bare Ru(0001), reaction Mn(EtCp)2 → C14H17Mn* + H* (by C-H scission; Mn(EtCp)2 = bis(ethylcyclopentadienyl)manganese), 1.01 nm² cell
functional: r2SCAN+rVV10
remark: this method missed its lab check on barriers; crowded by its periodic images; the gas's spin state is unsure
transition-state energy (relative to the separated reactants): -4.28 eV

clean tungsten (110) surface, reaction [C6H5N]H* + AlEt3 → [C6H5N]AlEt2* + C2H6 (AlEt3 = triethylaluminium) at a full inhibitor layer of aniline (bound by aniline → C6H6N* + ½ H2; 2.7 per nm²), in-plane cell area 1.48 nm²
functional: r2SCAN+rVV10
remark: not checked against measurements
transition-state energy (relative to the separated reactants): -0.30 eV
activation barrier (from the adsorbed state): 1.12 eV
reaction energy (from the separated reactants to the adsorbed products): -1.72 eV
reaction energy (from the separated reactants to the separated products): -1.33 eV

amorphous SiO2 with 4.1 OH per nm², reaction O-[C3H9Si]* + Cu(hfac)2 → O-Cu(hfac)* + [C3H9Si]hfac (Cu(hfac)2 = bis(hexafluoroacetylacetonato)copper) at a full inhibitor layer of (dimethylamino)trimethylsilane (bound by SiMe3(NMe2) + H* → SiC3H9* + C2H7N; 2.8 per nm²), 1.45 nm² cell
functional: rev-vdW-DF2//r2SCAN+rVV10
remark: not checked against measurements; one patch of a glass that a learned potential made; the slab has a lower form
transition-state energy (relative to the separated reactants): 2.00 eV
reaction energy (from the separated reactants to the adsorbed products): 1.23 eV
reaction energy (from the separated reactants to the separated products): 1.01 eV

TiN (100), bare, reaction [C2H3O2]* + Ru(cymene)(chd) → [C2H3O2]Ru(cymene)* + chd (Ru(cymene)(chd) = (1,3-cyclohexadiene)(p-cymene)ruthenium) at a full inhibitor layer of acetic acid (bound by AcOH → C2H3O2* + ½ H2; 5.6 per nm²), in-plane cell area 1.78 nm²
functional: r2SCAN+rVV10
remark: not checked against measurements; from a constrained structure, not a true saddle; its electronic state is in doubt
transition-state energy (relative to the separated reactants): 4.45 eV
activation barrier (from the adsorbed state): 5.13 eV

non-crystalline HfO2 with 6.7 surface OH groups per square nanometer, reaction MoOCl4 → MoOCl4* (in which the surface's O-H bond parts), in-plane cell area 1.19 nm²
functional: r2SCAN+rVV10
remark: this method missed its lab check on barriers; a structure isn't fully relaxed; its electronic state is in doubt; one patch of a glass that a learned potential made; other bonds change too
transition-state energy (relative to the separated reactants): -0.27 eV